La-doped, O-deficient tetragonal ZrO<sub>2</sub> (P42/nmc) with La on 12.5% of cation sites and compensating vacancies on 3.12% of O sites, in-plane lattice fixed to the polar phase's (001) plane at -2% biaxial strain, most stable orientation of this phase, one Zr<sub>28</sub>La<sub>4</sub>O<sub>62</sub> special quasirandom structure by LDA (remark: the same calculation in r2SCAN+rVV10 missed its lab check) => ΔE relative to the m-phase film -99.4 meV per formula unit